Calculated properties

1. K2MnF4 [I4/mmm]: SevenNet-0 (machine-learned potential) K$_0$ 36 GPa
2. tetragonal Ga$_2$La$_4$O [#139]: DFT-PBEsol K$_0$ 61 GPa
3. orthorhombic Pd$_2$Ni$_3$Co$_5$ [#38]: SevenNet-0 (machine-learned potential) K$_0$ 199 GPa
4. BeCd3Se2Te2 [Pmm2]: DFT-PBEsol K$_0$ 51 GPa
5. rhombohedral Mg$_2$Cd$_3$Se$_4$Te [#160]: DFT-r2SCAN K$_0$ 48 GPa
6. orthorhombic Ba$_2$SnAsBi [#36]: MACE-MPA-0 (machine-learned potential) K$_0$ 30 GPa
7. Ti-Cr-Ru compound Ti<sub>2</sub>CrRu [Fm-3m]: SevenNet-l3i5 (machine-learned potential) K$_0$ 190 GPa
8. Ba3La6Fe2Co [P-31m]: DFT-PBEsol K$_0$ 22 GPa
9. cubic BiSc [#198]: PET-OMAD-S (machine-learned potential) K$_0$ 67 GPa
10. WRu4 [I4/m]: MACE-MPA-0 (machine-learned potential) K$_0$ 329 GPa
11. tetragonal ZnSc$_2$CSn [#123]: MACE-MPA-0 (machine-learned potential) K$_0$ 84 GPa
12. trigonal SnCu$_2$S$_3$ [#164]: DFT-PBEsol K$_0$ 96 GPa